First-principles data

Calculations on Ni$_2$S$_2$Tl (No. 139) with r²SCAN yield a density of states within about 0.2 eV of the Fermi level of 0.866 states/eV per atom.

With r²SCAN, we obtain for a two-dimensional structure of Se$_6$Sn$_2$Ti (No. 12) (2L) a density of states within about 0.2 eV of the Fermi level of 0.141 states/eV per atom.